Task: estimate the PBEsol on HSE06 geometries result for Sn on Zn's site next to a vacancy of Zn in wurtzite ZnO (P63mc) (charge +2, spin 1, about Cs symmetry, nucleus: Zn with 4 O at 1.94 to 2.00 Å, 2.0 Å from the atom with the most spin, mean of 2 alike) (remark: the isotropic part lacks core polarization).
Answer: a_iso(⁶⁷Zn) -8.10 MHz and axial component (A∥ − A_iso)/2 of the ⁶⁷Zn hyperfine tensor -1.07 MHz